{"compound": "4H-SiC(000-1) with H on all other sites", "system": "reaction SiCl2(g) + CH3* → CH2(SiHCl2)* (insertion in a surface bond) at a surface C atom, adjacent C-H group, surface supercell of 0.98 nm²", "method": "transition-state theory on RPBE//r2SCAN+rVV10", "remark": "not checked against measurements", "log10 of the rate of crossing the barrier in s⁻¹ (from the gas at 1 Torr, per free site, 1100 °C)": -5.8, "log10 of the rate of crossing the barrier in s⁻¹ (from the gas at 1 Torr, per free site, 1350 °C)": -4.5, "log10 of the rate of crossing the barrier in s⁻¹ (from the gas at 1 Torr, per free site, 1600 °C)": -3.5}
{"compound": "SrTiO3 with the perovskite structure", "system": "(111) film clamped to the lattice of BaSnO3, space group Cc, pseudocubic axes a ≤ b ≤ c", "method": "DFT-LDA", "remark": "the same calculation in PBEsol on the r2SCAN+rVV10 structure missed its lab check", "optical permittivity along a": 5.36, "optical permittivity along b": 5.53, "optical permittivity along c": 5.54}
{"compound": "H-covered GaN(0001), strained by −3.0% in its plane", "system": "reaction H* + H* → H2(g) (recombinative desorption) at two neighbouring top atoms (Ga-H and Ga-H), three out of four top-layer atoms carry H, 0.99 nm² simulation cell", "method": "ωB97M-V//r2SCAN+rVV10", "remark": "not checked against measurements", "reaction energy (to the separated products) [eV]": 2.72, "reaction energy (to the adsorbed products, before desorption) [eV]": 2.47, "desorption energy of the gaseous product [eV]": 0.25}
{"compound": "α-cristobalite SiO2(101) slab with single (Q3) silanols at a coverage of 4.9 nm⁻²", "system": "Hf atom (in HHfI2S; bonded to S and 2 I, and to 2 O of the surface) of the adsorbed product of the step O-HfI3* + H2S → O-HfI2(SH)* + HI (earlier: HfI4 binds at O-H and loses I as HI), θ = 0.61 nm⁻²", "method": "r2SCAN ΔSCF on r2SCAN+rVV10 geometries", "remark": "not checked against measurements; the product may have lower forms; less sure for a transition metal in a compound", "core-level Hf 4f7/2 binding-energy shift (relative to Hf bonded to 4 I in gaseous HfI4) [eV]": -0.56, "initial-state part of the Hf 4f7/2 shift (relative to Hf bonded to 4 I in gaseous HfI4) [eV]": -0.37, "final-state (screening) part of the Hf 4f7/2 shift (relative to Hf bonded to 4 I in gaseous HfI4) [eV]": -0.19}
{"compound": "amorphous Al2O3 with 7.2 OH per nm²", "system": "reaction O-H* + RuCp2 → O-Ru(C5H5)* + CpH (RuCp2 = bis(cyclopentadienyl)ruthenium), 1.11 nm² cell", "method": "r2SCAN+rVV10", "remark": "one patch of a glass that a learned potential made; the slab has a lower form", "zero-point correction to the transition-state energy (relative to the separated reactants) [eV]": 0.00}
{"compound": "a-InZnO (In:Zn = 1:3)", "system": "H atom (of a hydroxyl; nearest O at 0.989 and 1.77 Å; its O has Zn at 2.01 Å (which has 4 O), Zn at 2.23 Å (4 O), Zn at 2.32 Å (4 O), In at 2.47 Å (6 O)) at an O vacancy holding two H (charge +2; as one H on metal and a hydroxyl; the missing O was bonded to 2 In and 2 Zn; nearest metals Zn at 1.8 Å, Zn at 2.3 Å, In at 2.5 Å, In at 2.6 Å and Zn at 2.8 Å)", "method": "HSE06 on r2SCAN geometries", "remark": "such values missed their lab check, which had only other elements; a learned potential made the glass", "quadrupole coupling C_Q of ²H [MHz]": 0.219, "field-gradient asymmetry η": 0.10}
{"compound": "single gas-phase pair of neutral Mg and Sb atoms", "system": "b = 0 trajectory on the lowest electronic state found, as a function of relative translational energy", "method": "scalar-relativistic ωB97M-V", "remark": "not checked against measurements", "distance of closest approach (at 1 eV) [Å]": 2.150, "distance of closest approach (at 3 eV) [Å]": 1.944, "distance of closest approach (at 10 eV) [Å]": 1.643, "distance of closest approach (at 30 eV) [Å]": 1.322, "distance of closest approach (at 100 eV) [Å]": 1.014, "distance of closest approach (at 300 eV) [Å]": 0.776}
{"compound": "gas-phase dissociation Se(NMe2)(OH) → Se(OH) + NMe2", "method": "CCSD(T)//ωB97X-D3(BJ)", "remark": "not checked against measurements", "bond dissociation energy at 0 K [eV]": 2.32}
{"compound": "NHN adsorbate on Rh(211)", "method": "rev-vdW-DF2", "remark": "this method missed its lab check", "formation energy (against NH3(g) and H2(g)) [eV]": 0.88}
{"compound": "amorphous mixed oxide of indium, gallium and zinc in the atomic proportions 4:1:1", "system": "random atom, non-defective", "method": "HSE06 ΔSCF on r2SCAN geometries", "remark": "not checked against measurements; a learned potential made the glass", "scatter (1σ) of the core-level Zn 2p binding-energy shift (over 8 sites) [eV]": 0.24, "core-level Zn 2p binding-energy shift (relative to its element's mean in the defect-free film, mean over the 5 sites where it's bonded to 4 O) [eV]": 0.02, "core-level Zn 2p binding-energy shift (relative to its element's mean in the defect-free film, mean over the 3 sites where it's bonded to 5 O) [eV]": -0.11}
{"compound": "gaseous HfH(vinyl)3", "system": "name: hydridotrivinylhafnium", "method": "PBE0-D3(BJ)//ωB97X-D3(BJ)", "remark": "not checked against measurements", "vertical ionization energy [eV]": 9.29, "adiabatic ionization energy (the cation is rearranged) [eV]": 6.36, "adiabatic electron affinity (the anion is rearranged) [eV]": 0.43, "anion vertical detachment energy (the anion is rearranged) [eV]": 0.67}
{"compound": "free-standing 1T-PtSe2 monolayer with Co at the Pt site", "method": "HSE06 hybrid DFT", "remark": "such values missed their lab check", "transition level above valence band (0/-1) [eV]": 0.91, "transition level below conduction band (0/-1) [eV]": 1.07, "transition level relative to the vacuum level (0/-1) [eV]": -5.22}
{"compound": "polar orthorhombic (Pca21) ZrO2 with Ge on 12.5% of the cation sites, with the dopants clustered on neighbouring sites", "system": "stress-free, Zr28Ge4O64 cell, single domain, axis 1 the long one and 3 along the polarization as counted from fluorite", "method": "r2SCAN+rVV10", "remark": "not checked against measurements", "piezoelectric constant e33 [C/m²]": -1.99, "piezoelectric constant e31 [C/m²]": -1.80, "piezoelectric constant e32 [C/m²]": -1.84, "piezoelectric constant e15 [C/m²]": -0.35, "piezoelectric constant e24 [C/m²]": 0.70}
{"compound": "Cl-segregated Mo(110)/TiN(001) coincidence interface", "system": "areal solute density 1/0.84 nm⁻², commensurate 12:10 surface cells, θ = 26.2°, ε(TiN) = -1.9%, -4.1%", "method": "GGA-PBEsol", "remark": "not checked against measurements; an idealized interface, with no sites tried inside the TiN", "segregation energy from a substitutional site in bulk Mo (negative if bound) (most stable site) [eV]": -2.43}
{"compound": "bare (110) face of NiAl", "system": "C atom (in C5MoO5; bonded to O and Mo; one of 5 alike) of reacted Mo(CO)6 (split into C5MoO5 (on Al and Ni) and CO (on Ni)), θ = 1.08 nm⁻²", "method": "r2SCAN ΔSCF on r2SCAN+rVV10 geometries", "remark": "not checked against measurements; other products may be lower", "core-level C 1s binding-energy shift (relative to C bonded to O and Mo in gaseous hexacarbonylmolybdenum, after adding the adsorbate-free surface's work function) [eV]": -2.46, "initial-state part of the C 1s shift (relative to C bonded to O and Mo in gaseous hexacarbonylmolybdenum, after adding the adsorbate-free surface's work function) [eV]": 0.05, "final-state (screening) part of the C 1s shift (relative to C bonded to O and Mo in gaseous hexacarbonylmolybdenum, after adding the adsorbate-free surface's work function) [eV]": -2.51}
{"compound": "single gas-phase pair of neutral Nb and Ag atoms", "system": "lowest-energy spin-unrestricted solution found", "method": "scalar-relativistic r2SCAN", "expectation value of S² (0.7 Å apart)": 6.03, "expectation value of S² (0.8 Å apart)": 6.04, "expectation value of S² (0.9 Å apart)": 6.04, "expectation value of S² (1 Å apart)": 6.04, "expectation value of S² (1.1 Å apart)": 6.04, "expectation value of S² (1.2 Å apart)": 6.03}